## CdZn₄S₄Te [#160], (0001) biaxial strain, ε = -2%
DFT (PBE) results
volume per atom: 22.5 Å³ per atom

## SnPbSi2O8 [Imm2], at 5 GPa
DFT (PBEsol) results
theoretical E_g (direct): 1.423 eV

## AgBiO2 [P4mm]
PBE+D3(BJ) results
remark: doubtful: the cell is unstable against strain in DFT
C11: 59.66 GPa
C12: 150.7 GPa
C13: 40.87 GPa
C33: 52.88 GPa
C44: 13.37 GPa

## GaScN₂ [#156]
DFT (PBE) results
hole effective mass (harmonic mean over directions): 2.503 m0

## H₂NiO₂ [#164], (0001) biaxial strain, ε = +1.5%
HSE06 hybrid DFT results
net spin moment: 0.40 μB/atom

## NaTlSb₂Se₄ [#12], under uniaxial strain of +2% in the [001] direction, other dimensions fixed
SevenNet-0 (machine-learned potential) results
minimum optical phonon frequency ω_min at the Γ point (imaginary modes negative): 25.51 cm-1

## InGaTeSe [#10], uniaxially strained by +1.6% along [001]
r2SCAN meta-GGA results
volume per atom: 26.0 Å³ per atom

## La2LuTaO7 [Cmmm]
SevenNet-0+D3(BJ) (machine-learned potential) results
remark: without LO-TO splitting
highest phonon wavenumber at q = 0 (without LO–TO splitting): 716 cm-1

## BaCdOSe [#6], constrained to the BaHgOSe lattice
r2SCAN meta-GGA results
hole effective mass (harmonic mean over directions): 0.463 m0

## PbHfO2S [P4/mmm], at 15 GPa
DFT (PBE) results
effective mass of electrons: 0.16 m0

## Sn₂GeSi [#156], uniaxially strained by +1% along [0001]
DFT-LDA results
remark: doubtful
E(ε) − E(0): 0.843 meV atom⁻¹

## Sr₃V₂AlO₉ [#8]
PBE+U results
net spin moment: 0.07 μB/atom